DFT results

Calculations on the (11-20) face of trigonal SrCd<sub>2</sub>Sb<sub>2</sub> (P-3m1) (9.4 Å slab) with GGA-PBEsol yield a VBM depth below vacuum of 4.0 eV.
With HSE06@PBE, we obtain for the (110) face of alpha-cristobalite SiO<sub>2</sub> (10.5 Å slab) a VBM depth below vacuum of 7.3 eV. When SiO2 (amorphous) is measured, the ionisation energy is 9.4 eV.
Calculations on the (100) face of monoclinic MgSiO<sub>3</sub> (C2/m) (10.3 Å slab) with HSE06@PBE yield a VBM depth below vacuum of 7.9 eV.
With GGA-PBE, we obtain for the (11-20) face of trigonal Sn<sub>2</sub>CSi (P3m1) (3.9 Å slab) a VBM depth below vacuum of 4.5 eV.